crystal, symmetry, system, theory, remark, result
CuInSn, R-3m, "neutral H interstitial, 24-atom cell, from the pure elements", r2SCAN meta-GGA, -, ΔEf 0.89 eV
VPt12Pd3, P4/mmm, "Fe substituting for Pt (site 2 of 5), 4.17% Fe", DFT (PBEsol), doubtful, density of states within about 0.4 eV of the Fermi energy 1.267 states/eV per atom
orthorhombic ordered Rb0.5K0.5C, Pnma, "(010) face, 8.6 Å film", r2SCAN+D3(BJ)-ATM, -, E_vac − E_VBM 3.74 eV
orthorhombic BaCaSi, Pnma, "(010) face, 7.5 Å film", r2SCAN meta-GGA, -, calculated electronic band gap 0.32 eV
palmierite-type strontium orthovanadate, -, "substitutional Rh on the Sr site (Rh_Sr) (10-fold site), 1 in 6", r2SCAN+D3(BJ), "doubtful: differences from other cells or methods may come from unequal k-meshes, smearings or other settings", maximum local spin moment 2.204 μ_B
hexagonal CuMgSb, P63mc, "(10-10) face, 7.5 Å film", PET-OMat-S (machine-learned potential), -, surface energy σ 0.78 J m⁻²
triclinic Ag5In2Sn2, P-1, "(010) face, 20.3 Å film", HSE06 hybrid DFT, -, calculated electronic band gap 0.00 eV
tetragonal Co2LaPSi, I4mm, "(100) face, 5.9 Å film", r2SCAN meta-GGA, -, net spin moment 0.03 μB per atom
tetragonal CaGe2NiSi, I4mm, "(100) face, 6.3 Å film", r2SCAN meta-GGA, doubtful, density of states within about 0.2 eV of the Fermi energy 0.451 states/eV per atom
Sr7H12Br2, P-6, "neutral Br vacancy (23-fold site), 63-atom cell", r2SCAN+D3(BJ)-ATM, -, calculated largest Eg near the Fermi energy 2.423 eV; calculated electronic gap between occupied and empty levels 0.804 eV
monoclinic Al3Ga4N7, Cm, "substitutional In on the Ga site (In_Ga) (site 4 of 4), 1 in 8", HSE06 hybrid DFT, doubtful: it includes the strain energy of another functional's geometry, energy of substitution 1.71 eV
trigonal CN3Nb3Zr, P3m1, "neutral antisite C on the N sublattice (C_N) (site 1 of 3), 32-atom cell, from the pure elements", TM, doubtful: it includes the strain energy of another functional's geometry, ΔEf 1.31 eV
rhombohedral vanadium aluminium carbide (V2AlC), R3m, "(11-20) face, 4.3 Å film", r2SCAN meta-GGA, -, mean NN distance 2.093 Å; slab thickness d between the centres of the outermost atoms 2.959 Å; min. internuclear distance 1.891 Å
rhombohedral Ir2SrZn, R-3m, "neutral vacant Ir site (Va_Ir), 32-atom cell, from the pure elements", PET-MAD-S 1.6 (machine-learned potential), -, ΔEf 0.82 eV
tin monoarsenide (SnAs), -, two-dimensional structure, DFT-LDA, -, E_vac − E_VBM 5.53 eV
AgGa3Al, P63mc, "neutral Ag vacancy, 40-atom cell, from the pure elements", mBEEF, doubtful: it includes the strain energy of another functional's geometry, ΔEf 0.41 eV